compound & system & theory & remark & result \\
\hline
parallel bilayer of InSe in AbbA AbbA stacking & biaxial strain ε = -1%, site order: bottom to top, uppercase = anion & rev-vdW-DF2 & not checked against measurements; sensitive to the choice of valence shells & energy relative to AbbA BccB stacking 84.89 meV per unit cell; interlayer spacing between the facing atomic planes 3.774 Å \\
a parallel bilayer of GaSe in AbbA AbbA stacking & sites lettered from the bottom, anions in capitals & r2SCAN+rVV10 & not checked against measurements & energy relative to AbbA BccB stacking 66.40 meV per unit cell; interlayer spacing between the facing atomic planes 3.963 Å \\
parallel bilayer of GaS in AbbA AbbA stacking & bottom-up stacking notation, uppercase anions & r2SCAN+rVV10 & not checked against measurements & energy relative to AbbA BccB stacking 63.04 meV per unit cell; interlayer spacing between the facing atomic planes 3.817 Å \\
a bilayer of GaSe-type In2SSe (Se-In-In-S from the bottom) on InSe midway between AbbA BccB and AbbA CaaC stacking & sites lettered from the bottom, anions in capitals, strained to a common lattice & rev-vdW-DF2 & not checked against measurements; sensitive to the choice of valence shells & energy relative to AbbA BccB stacking 18.43 meV per unit cell; interlayer spacing between the facing atomic planes 3.162 Å \\
parallel bilayer of GaSe-type AlTe on InSe midway between AbbA BccB and AbbA CaaC stacking & registry given bottom first, anions in caps, strained to a shared lattice constant a & LDA & not checked against measurements & energy relative to AbbA BccB stacking 21.10 meV per unit cell; interlayer spacing between the facing atomic planes 3.248 Å; electrostatic potential step (vacuum above minus below) 162.9 mV \\